Computed values

InAs in F-43m, under a constant hydrostatic pressure of 4 GPa, in tension along [111], other stresses relaxed, stress and strain counted from the hydrostatic state by r2SCAN → bond distance r_In–As (bond with the largest elongation, ε_tensile = 12.5%) 2.779 Å, bond distance r_In–As (bond with the largest elongation, ε_tensile = 15%) 2.836 Å, bond distance r_In–As (bond with the largest elongation, ε_tensile = 17.5%) 2.896 Å, bond distance r_In–As (bond with the largest elongation, ε_tensile = 20%) 2.989 Å, bond distance r_In–As (bond with the largest elongation, ε_tensile = 21.4%) 3.042 Å, bond distance r_In–As (bond with the largest elongation, ε_tensile = 22.5%) 3.088 Å